crystal & symmetry & case & functional & remark & result \\
\hline
Mg$_2$La$_3$Pt$_2$AuIn(010) slab & Amm2 & 6.6-Å-thick slab & HSE & - & vacuum work function 2.79 eV \\
CaMg$_8$Y$_3$ & P3m1 & Ti-for-Y substitution (next to 3 Ca, 12 Mg and 1 Y), 1 out of 9 & GGA-PBEsol & doubtful & net spin magnetisation per cell 2.606 Bohr magnetons \\